Calculated properties

| Crystal | Symmetry | System | Theory | Substitution energy E_sub [eV] |
|---|---|---|---|---|
| BiSbSe2Te | P-1 | I substituting for Se (next to 2 Bi and 1 Sb), 1 in 12 | MACE-MPA-0+D3(BJ) (machine-learned potential) | -0.21 |